First-principles data

r²SCAN gives an O atom (bonded to 1 In, 2 Ga and 1 Zn; 3.89 Å from the defect) at interstitial H (charge +1; as a hydroxyl; nearest metals Zn at 2.5 Å, Ga at 2.6 Å, In at 2.6 Å, Zn at 2.9 Å and In at 3.1 Å) in a-InGaZnO<sub>4</sub> (cooling rate 270 K/ps) (remark: such values missed their lab check; a learned potential made the glass; the sign means little, as η is near 1) an oxygen-17 quadrupolar coupling C_Q of 2.22 MHz and an asymmetry parameter η of the electric field gradient tensor of 0.90. r²SCAN gives an O atom (bonded to 2 In and 1 Ga at 1.85 to 2.17 Å) in amorphous multicomponent oxide with In, Ga and Zn cations in a mole ratio of 2:2:1 (defect-free, quenched sample 4) (remark: such values missed their lab check; a learned potential made the glass) an oxygen-17 quadrupolar coupling C_Q of 5.16 MHz and an asymmetry parameter η of the electric field gradient tensor of 0.56. r²SCAN predicts that an O atom (bonded to 2 In and 1 Ga; 3.34 Å from the defect) at interstitial H (charge -1; as a hydroxyl; nearest metals Ga at 2.4 Å, In at 2.5 Å, Ga at 3.0 Å, In at 3.3 Å and Ga at 3.3 Å) in amorphous multicomponent oxide with In, Ga and Zn cations in a mole ratio of 1:2:1 (remark: such values missed their lab check; a learned potential made the glass; metals trap two of the electrons, and in HSE06 such forms are almost never as stable as charge +1; includes a lasting rearrangement of the glass; the sign means little, as η is near 1) has an oxygen-17 quadrupolar coupling C_Q of -2.88 MHz and an asymmetry parameter η of the electric field gradient tensor of 1.